Computed values

Crystal  Theory  Remark  Result
lone Rh adatom on Rh(111) precovered with 0.25 ML of Cl  DFT (PBEsol)  the added element's arrangement is assumed  adatom–Cl bond length (shortest) at the most stable site 2.27 Å; vertical distance above the outermost atom of the clean surface, at the minimum-energy site 0.23 Å; Bader partial charge at the energetically preferred site 0.28 e; absolute value of the Hirshfeld-projected spin moment on the adatom, most stable site 0.00 Bohr magnetons
adsorbed Al monomer on Si(100)-(2×1) with one Cl at each end of every surface dimer  r²SCAN+rVV10  a lower site between the capping atoms may have been missed; may depend on the cell and k-mesh  minimum adatom–Cl distance at the TS of the lowest-barrier hop 2.50 Å; height above the topmost atom of the clean surface at the saddle point of the lowest-barrier hop 1.56 Å; adatom spin moment magnitude (Hirshfeld) at the lowest-barrier hopping saddle point 0.00 Bohr magnetons
lone molybdenum atom on copper (111) carrying 25% of a monolayer of chlorine  r²SCAN+rVV10  the adatom is metastable, as it's lower once it enters or rearranges the surface; functionals disagree on its spin; the added element's arrangement is assumed  adatom–Cl bond length (shortest) at the most stable site 2.35 Å; vertical distance above the outermost atom of the clean surface, at the minimum-energy site 0.29 Å; Bader partial charge at the energetically preferred site 1.22 e; absolute value of the Hirshfeld-projected spin moment on the adatom, most stable site 2.57 Bohr magnetons
a single Ir adatom on Ir(111) with a quarter monolayer of Cl  DFT (PBEsol)  a lower site may have been missed; the adatom is metastable, as it's lower once it enters or rearranges the surface; the added element's arrangement is assumed  adatom–Cl bond length (shortest) at the most stable site 2.24 Å; vertical distance above the outermost atom of the clean surface, at the minimum-energy site 0.10 Å; Bader partial charge at the energetically preferred site 0.32 e; absolute value of the Hirshfeld-projected spin moment on the adatom, most stable site 0.00 Bohr magnetons